PdS$_{2}$I$_{6}$ (P$\bar{1}$, No. 2) / rev-vdW-DF2 / volume: 34.7 Å³/atom
NiCuAl (Imma, No. 74) / r2SCAN-L / density of states N(E) averaged over approximately E$_{F}$ ± 0.2 eV: 0.509 states/eV per atom
Ir$_{5}$Co$_{2}$SiGe$_{3}$ (P3m1, No. 156) / MACE-MPA-0 (machine-learned potential) (remark: without LO-TO splitting) / highest Γ-point phonon frequency: 376 cm-1
Li2MgCdN2 (R3m) / RPA@r2SCAN (remark: doubtful: it includes the strain energy of another functional's geometry) / enthalpy of formation: -0.40 eV/atom
NO2 (P-1), at 1.5 GPa / HSE06+D3 / a: 3.908 Å / lattice constant b: 3.863 Å / unit-cell parameter c: 5.046 Å / theoretical density: 2.108 g/cm^3 / average nearest-neighbor distance: 1.188 Å / shortest O–X distance (X in the first shell): 1.187 Å [expt.: NO2 (solid, Im-3) at ambient pressure: density 1.979 g/cm³ (78 K)]
C$_{8}$H$_{2}$F$_{4}$O$_{4}$ (C2/m, No. 12), pressure: 4.5 GPa / PET-MAD-S 1.6+D3(BJ) (machine-learned potential) / volume: 9.7 Å³/atom
La$_{5}$Si$_{2}$O$_{12}$ (C2/m, No. 12) / r2SCAN / theoretical density: 5.742 g/cm^3 / average nearest-neighbor distance: 2.080 Å / a: 12.64 Å / lattice constant b: 5.809 Å / unit-cell parameter c: 7.773 Å / angle β between the conventional lattice vectors a and c: 107.2 deg
MnFeSi$_{4}$ (P4/mmm, No. 123) / EV93 / density of states N(E) averaged over approximately E$_{F}$ ± 0.2 eV: 0.524 states/eV per atom / spin polarization near the Fermi level: -37.41 % / largest atomic spin magnetic moment: 0.503 μ_B